Compound, Space group, Method, Remark, Mixing enthalpy with respect to I-42m Cu3AsSe4 and I-42m Au3AsSe4 [meV per atom]
tetragonal CuAu2AsSe4, "I-42m, tetragonal", MACE-MPA-0 (machine-learned potential), doubtful: the cell and its end members may not have kept one structure, 7.126
tetragonal Cu2AuAsSe4, "I-42m, tetragonal", MACE-MPA-0 (machine-learned potential), doubtful: the cell and its end members may not have kept one structure, -0.957